Calculations on the reaction HCl(g) → Cl(surface) + 1/2 H2(g) on Au(111) + 4.6 Cl/nm² (adsorbed on the bare surface) (0.87 nm² surface cell) with r2SCAN+rVV10 (remark: this method missed its lab check) yield a mean differential reaction energy over the range from zero to this coverage of -0.33 eV.